First-principles data

crystal, symmetry, method, result
triclinic Co₃OF₅, P1̄, r2SCAN+U shifted to the HSE06 gap, principal refractive index at 589 nm (axis inclined 25° to c) 1.64; index of refraction at 54° to the b-axis for a wavelength of 589 nm 1.79; refractive index at 589 nm in a direction 53° from the a axis 2.39
tetragonal Sc-Fe-Pd compound Sc₃FePd₂, P4/mmm, r²SCAN, resistivity–mean free path product along the worst axis 16.6 ×10⁻¹⁶ Ω m²; transport spin polarization 43 %